Calculated properties

Crystal, Symmetry, Theory, Result
AlAsS4, No. 16, r2SCAN+rVV10, average Bader volume of Al 5.2 Å^3; average Bader volume of As 14.2 Å^3; average Bader volume of S 33.6 Å^3
Sr3Ag6Sb5, Pmmn, r2SCAN+rVV10, average Bader volume of Sr 19.9 Å^3; average Bader volume of Ag 22.3 Å^3; average Bader volume of Sb 31.7 Å^3
scandium nickel silicide ScNiSi2, No. 63, r2SCAN meta-GGA, average Bader volume of Sc 11.0 Å^3; average Bader volume of Ni 15.3 Å^3; average Bader volume of Si 16.3 Å^3
Sc6Se3Si2Sn, No. 12, r2SCAN meta-GGA, average Bader volume of Sc 11.7 Å^3; average Bader volume of Sn 34.7 Å^3; average Bader volume of Si 30.9 Å^3; average Bader volume of Se 30.3 Å^3
AgSeTe2, No. 107, r2SCAN+rVV10, average Bader volume of Ag 20.3 Å^3; average Bader volume of Te 28.8 Å^3; average Bader volume of Se 24.8 Å^3
C10H15N5O2, No. 2, r2SCAN+rVV10, average Bader volume of C 8.0 Å^3; average Bader volume of H 6.2 Å^3; average Bader volume of O 15.2 Å^3; average Bader volume of N 13.0 Å^3
calcium manganese nitride Ca3MnN4, No. 62, r2SCAN meta-GGA, average Bader volume of Ca 12.2 Å^3; average Bader volume of Mn 7.8 Å^3; average Bader volume of N 15.6 Å^3
CsMoO6P, No. 70, r2SCAN meta-GGA, average Bader volume of Cs 34.0 Å^3; average Bader volume of Mo 9.0 Å^3; average Bader volume of P 2.8 Å^3; average Bader volume of O 15.4 Å^3